With PBE0-D3(BJ)/SMD//B3LYP-D4, we obtain for the aqueous cleavage of the Si-O bond of Si(CH3)3-OSi(OH)3 (a cluster model of a silylated oxide or low-k film) by two HF (3 additional explicit water molecules, 1 M preassociated etchant, direct pathway without adduct formation) (remark: this method missed its lab check; the change with temperature is unreliable) a log10 of the per-bond transition state theory rate in s⁻¹ at 80 °C with 1 M preformed etchant complex of -3.1.